Simulation summary

Mg3ZnSe4 (R-3m) (at 5 GPa) was studied in r²SCAN, where its mean lattice thermal conductivity at 300 K equals 2.889 W/(m K), its lattice thermal conductivity across the c axis at 300 K equals 2.823 W/(m K), its lattice thermal conductivity along the c axis at 300 K equals 3.022 W/(m K) and its mean lattice thermal conductivity at 300 K with a single isotope of each element equals 2.941 W/(m K).
Within PET-OMat-S (machine-learned potential), Ni3WB4 (Cm) is found to have a bulk modulus of 262 GPa.
Within PET-OMat-S (machine-learned potential), Ag$_{5}$Ge (C2/m) is found to have a bulk modulus of 82 GPa.
Pb4SnS3TeSe (Imm2) was studied in LAK (remark: doubtful: the cells may differ in a second way, such as a distortion that only some of them made, so their differences needn't come from the stated change), where its calculated band gap equals 0.71 eV.
MoV (P4/mmm) ((3+3) SL) was studied in r²SCAN, where its resistivity at 300 K equals 10.9 μΩ cm.
Pb$_{2}$MgI$_{6}$ (C2/m) (uniaxial [010] strain of +3%) was studied in PET-MAD-S 1.6+D3(BJ) (machine-learned potential) (remark: without LO-TO splitting), where its top optical phonon equals 212 cm⁻¹.
Within GGA-PBEsol, Rb$_{6}$Fr$_{2}$Te$_{3}$Se (Fmm2) is found to have an energy of formation of -0.98 eV per atom.
SnSiGe$_{2}$ (P3m1) (uniaxially strained by +4.5% along [1-100], zero transverse strain) was studied in r²SCAN, where its calculated band gap equals 0.00 eV.
AgMgAsO$_{4}$ (Cmcm) was studied in PET-OMat-S (machine-learned potential), where its lowest optical phonon at the zone centre (negative if imaginary) equals 51.01 cm⁻¹.
Within DFT-LDA, manganese diantimonide (I4/mcm) is found to have a volume of 19.9 Å³ per atom.
Nb2V3Fe (R-3m) was studied in GGA-PBEsol, where its volume equals 14.1 Å³ per atom.
Within r²SCAN, PtCoBaP$_{2}$ (I-4m2) is found to have a net moment of 0.32 μB per atom.